Task: estimate the r2SCAN+rVV10 result for a neutral Ge-on-Si antisite (site 1 of 3) in Sn7Ge6Si3 (space group Pm) (32-atom cell).
Answer: calculated highest occupied to lowest unoccupied eigenvalue gap 0.000 eV

Task: estimate the r2SCAN result for Ti substituting for vanadium in Ta₂V₃Co (space group #166) (sublattice concentration 1/12).
Answer: substitution energy 0.2 eV

Task: estimate the PBEsol result for a slab cut parallel to the (001) plane of LuVO₄ (~8 Å thick, indexed on the ordered crystal's axes, outermost O replaced by Se).
Answer: magnetic moment 0.2 Bohr magnetons per atom

Task: estimate the PBEsol result for Cd substituting for In in CoNi2InSb (space group P-6m2) (1 in 6).
Answer: substitution energy 0.7 eV

Q: What does r2SCAN give for the (100) surface of CdZnS2 (space group Pna21) (10.2 Å film)?
A: The calculated Eg is 2.2 eV.

Q: What does PET-OMat-S (machine-learned potential) give for the (11-20) surface of Nb4AuAlC2 (space group P-6m2) (4.7 Å film)?
A: The γ_surf is 2.2 J/m².

Task: estimate the r2SCAN result for Cr substituting for Ni in gamma-Ni₂SiO₄ (sublattice concentration 1/16).
Answer: net spin magnetization integrated over the cell 32 μ_B and largest atomic spin magnetic moment 2.555 μ_B

Q: What does LDA give for neutral Al on the Ga site (next to 1 Al, 8 Ga and 3 Y) in YGa₄Al (space group #51) (48-atom simulation cell)?
A: The DOS near EF (about ±0.4 eV) is 0.365 states/eV per atom.

Q: What does r2SCAN+D3(BJ)-ATM give for Zn substituting for In in Mg₂Ag₂In (space group #127) (sublattice concentration 1/6) (remark: doubtful)?
A: The DOS near EF (about ±0.4 eV) is 0.245 states/eV per atom.

Task: estimate the LDA result for HfPdGe (space group Pnma) (remark: doubtful: it includes the strain energy of another functional's geometry).
Answer: ΔEf -0.9 eV/atom

Task: estimate the r2SCAN result for a neutral W-site vacancy (next to 8 Ti and 6 W) in TiW (space group #59) (32-atom simulation cell).
Answer: average nearest-neighbor outward relaxation at the defect site -0.017 Å and maximum host-atom displacement 0.220 Å

Q: What does PBEsol give for KRb3AuBr2Cl (space group Pm)?
A: The transverse elastic wave velocity in the polycrystal is 1.354 km/s and the ΘD (elastic) is 134.0 K.

Q: What does optB88-vdW give for Sn substituting for Ga in GaAl5Sb6 (space group R3) (1 in 4) (remark: doubtful: it includes the strain energy of another functional's geometry)?
A: The substitution energy is 0.9 eV.

Task: estimate the r2SCAN result for Lu substituting for Y (next to 1 Pt, 2 S and 3 Se) in Y4PtSe2S (space group P2/m) (1 in 16).
Answer: DOS near EF (about ±0.4 eV) 0.534 states/eV per atom

Q: What does r2SCAN give for TiCo2Al2 (space group I4/mmm)?
A: The unit cell dimension a is 2.838 Å and the cell parameter along the c axis is 16.58 Å.

Q: What does HSEsol+SOC give for the LuCu₂Si₂(100) surface (space group #139) (7.7 Å slab) (remark: doubtful: it includes the strain energy of another functional's geometry)?
A: The γ_surf is 2.0 J/m².

Task: estimate the HSE06 result for Y₂ScAlO₆ (space group #14).
Answer: ΔEf -3.6 eV/atom

Task: estimate the PBEsol result for the CaPd₃Au₂(0001) surface (space group #166) (14.0 Å slab).
Answer: calculated Eg 0.0 eV

Task: estimate the PBEsol+U result for Li4NpO5 (space group I4/m).
Answer: largest atomic spin magnetic moment 0.985 μ_B

Task: estimate the PBEsol result for the (110) surface of BaSrSi (space group F-43m) (5.5 Å film).
Answer: electron affinity χ 2.2 eV

Q: What does HSE06 give for Sn2AsTe (space group P-3m1)?
A: The DOS near EF (about ±0.4 eV) is 0.396 states/eV per atom.

Q: What does GFN1-xTB (tight binding) give for In6AsP5 (space group P31m)?
A: The volume per atom is 27 Å^3/atom.

Task: estimate the r2SCAN+SOC result for Sr2CaAg3 (space group P-3m1).
Answer: calculated Eg 0.0 eV

Q: What does PBEsol+D3 give for the Ga₃NP₂(100) surface (space group #119) (5.5 Å slab)?
A: The electron affinity χ is 4.7 eV.

Task: estimate the LDA result for Y2Te3 (space group Fddd).
Answer: calculated lowest direct bandgap 0.527 eV

Task: estimate the PET-OMat-S (machine-learned potential) result for I substituting for Se (site 4 of 7) in NbW₃Se₇Te (space group #156) (sublattice concentration 1/21) (remark: doubtful: it includes the strain energy of another functional's geometry).
Answer: substitution energy 0.4 eV

Task: estimate the PET-OMat-S (machine-learned potential) result for Cd substituting for Zn (site 1 of 3) in Cu₆Zn₃Sn₃S₈Se₄ (space group #8) (sublattice concentration 1/6).
Answer: substitution energy 0.4 eV

Task: estimate the N12-SX result for a (001) film of In2HfO5 (about 11 Å thick (on the ordered crystal's own axes), with Ga for the outermost In).
Answer: calculated Eg 3.9 eV

Task: estimate the EAM (force field) result for Ag₃Cu₂Al₃ (space group #156).
Answer: elastic tensor component C44 25.12 GPa, Poisson's ratio (Voigt–Reuss–Hill average) 0.365, polycrystalline longitudinal sound velocity 4.554 km/s, transverse elastic wave velocity in the polycrystal 2.098 km/s and ΘD (elastic) 280.6 K

Q: What does PBEsol give for a neutral Te-site vacancy (site 1 of 4) in Th₇Te₁₂ (space group #174) (supercell size: 38 atoms, chemical potential limit: Te-rich)?
A: The defect formation energy is 2.6 eV.

Task: estimate the LDA result for L12 MnPt₃ (space group #221).
Answer: magnetic moment 1.0 Bohr magnetons per atom
When it is measured, the saturation moment per atom is 1.01 μB (Cu3Au type, 0 K, ordered state).

Q: What does HSE06 give for Br substituting for I in BeAg₂I₄ (space group #121) (25% Br substitution)?
A: The unit cell dimension a is 6.558 Å, the cell parameter along the c axis is 11.42 Å, the mean distance between the dopant and the closest atom is 2.159 Å and the relative change in mean atomic volume is -3.568 %.